Simulation summary

Calculations on a 2D sheet of GaInS2 (P6_3mc) (1-layer slab) with HSE06@PBE (remark: doubtful) yield an EA of 3.88 eV.